Simulation summary

| Compound | System | Method | Remark | Result |
|---|---|---|---|---|
| initially bare AlN(10-10), after replacing 2.2 N per nm² by 3 F each | reaction N(surface) + 3/2 F2(g) → 3 F(surface) + 1/2 N2(g), 0.93 nm² cell | rev-vdW-DF2//r2SCAN+rVV10 | not checked against measurements | mean ΔE_rxn from zero up to this coverage -13.42 eV |
| initially clean rutile SnO2(110) with 3.1 adsorbed HCl molecules per nm² | reaction HCl(g) → HCl(surface, split or whole), 1.29 nm² cell | r2SCAN+rVV10 | not checked against measurements; sensitive to the slab's thickness | mean ΔE_rxn from zero up to this coverage -2.35 eV; average ΔE of reaction over the coverage range from 2.3 per nm² to the present coverage -2.02 eV |
| silicon (100)-(2×1) whose dimers each hold one OH and one hydrogen, all OH on the same side of the row, after 3.4 OH per nm² are replaced by chlorine | reaction OH(surface) + 1/2 Cl2(g) → Cl(surface) + 1/2 O2(g) + 1/2 H2(g), 1.18 nm² cell | HSE06//r2SCAN+rVV10 | r2SCAN+rVV10 missed its lab check on metals | mean ΔE_rxn from zero up to this coverage 1.45 eV |
| initially unpassivated ruthenium (0001) surface with hydrogen adsorbed to an areal density of 15.9 atoms/nm² | reaction 1/2 H2(g) → H(surface), 0.76 nm² cell | RPBE//r2SCAN+rVV10 | r2SCAN+rVV10 missed its lab check | mean ΔE_rxn from zero up to this coverage -0.40 eV; average ΔE of reaction over the coverage range from 11.9 per nm² to the present coverage -0.35 eV |
| initially clean rutile TiO2(110) with 3.5 O atoms per nm² each replaced by 2 F atoms | reaction O(surface) + F2(g) → 2 F(surface) + 1/2 O2(g), 1.15 nm² cell | rev-vdW-DF2//r2SCAN+rVV10 | not checked against measurements; sensitive to the slab's thickness | mean ΔE_rxn from zero up to this coverage -4.51 eV |
| initially bare Pt(111), after adsorbing 3.7 O per nm² | reaction 1/2 O2(g) → O(surface), 0.80 nm² cell | r2SCAN+rVV10 | this method missed its lab check; r2SCAN+rVV10's magnetism here may be an artefact | mean ΔE_rxn from zero up to this coverage -1.35 eV; average ΔE of reaction over the coverage range from 1.2 per nm² to the present coverage -1.35 eV |
| β-phase Si3N4(0001) with 6.0 nm⁻² NH2 and 6.0 nm⁻² NH, with 2.0 nm⁻² NH2 exchanged for Cl | reaction NH2(surface) + 1/2 Cl2(g) → Cl(surface) + 1/2 N2(g) + H2(g), 1.50 nm² cell | r2SCAN+rVV10 | not checked against measurements | mean ΔE_rxn from zero up to this coverage -0.45 eV |
| initially bare Cu(111), after adsorbing 6.1 Br per nm² | reaction 1/2 Br2(g) → Br(surface), 0.66 nm² cell | r2SCAN+rVV10 | this method missed its lab check | mean ΔE_rxn from zero up to this coverage -2.23 eV; average ΔE of reaction over the coverage range from 4.6 per nm² to the present coverage -2.26 eV |
| clean C(100)-(2×1) surface of diamond, with symmetric dimers, after uptake of 2.0 F atoms/nm² | reaction 1/2 F2(g) → F(surface), 1.01 nm² cell | HSE06//r2SCAN+rVV10 | r2SCAN+rVV10 missed its lab check on metals; r2SCAN+rVV10's magnetism here may be an artefact | mean ΔE_rxn from zero up to this coverage -3.93 eV |
| initially clean TiN(100) after adsorption of 11.2 H atoms per nm² | reaction H(g) → H(surface), 0.71 nm² cell | r2SCAN+rVV10 | not checked against measurements; a rebuilt layer, which a real surface needn't reach | mean ΔE_rxn from zero up to this coverage -2.28 eV |
| SiO2(0001) (α-quartz, initially bare, Si-O-Si terminated) after O → 2 F substitution at 7.0 sites/nm² | reaction O(surface) + F2(g) → 2 F(surface) + 1/2 O2(g), 1.44 nm² cell | RPBE//r2SCAN+rVV10 | not checked against measurements; a rebuilt layer, which a real surface needn't reach | mean ΔE_rxn from zero up to this coverage -4.26 eV |
| initially unpassivated molybdenum (110) surface with bromine adsorbed to an areal density of 7.2 atoms/nm² | reaction HBr(g) → Br(surface) + 1/2 H2(g), 0.84 nm² cell | r2SCAN+rVV10 | this method missed its lab check | mean ΔE_rxn from zero up to this coverage -2.35 eV |
| initially unpassivated aluminum (110) surface with oxygen adsorbed to an areal density of 17.8 atoms/nm² | reaction H2O(g) → O(surface) + H2(g), 0.90 nm² cell | r2SCAN+rVV10 | this method missed its lab check; a rebuilt layer, which a real surface needn't reach | mean ΔE_rxn from zero up to this coverage -2.55 eV |
| initially bare amorphous InGaZnO4 surface after substitution of 2 Cl for each of 6.0 O atoms per nm² | reaction O(surface) + Cl2(g) → 2 Cl(surface) + 1/2 O2(g), 1.16 nm² cell | r2SCAN+rVV10 | not checked against measurements; a rebuilt layer, which a real surface needn't reach; one patch of a glass that a learned potential made | mean ΔE_rxn from zero up to this coverage -1.47 eV |
| initially clean InP(110) after adsorption of 2.7 Cl atoms per nm² | reaction HCl(g) → Cl(surface) + 1/2 H2(g), 1.47 nm² cell | rev-vdW-DF2//r2SCAN+rVV10 | r2SCAN+rVV10 missed its lab check on metals; a rebuilt layer, which a real surface needn't reach | mean ΔE_rxn from zero up to this coverage -0.86 eV |
| initially clean GaN(10-10) after adsorption of 6.1 F atoms per nm² | reaction HF(g) → F(surface) + 1/2 H2(g), 0.99 nm² cell | HSE06//r2SCAN+rVV10 | not checked against measurements; a rebuilt layer, which a real surface needn't reach | mean ΔE_rxn from zero up to this coverage -0.27 eV |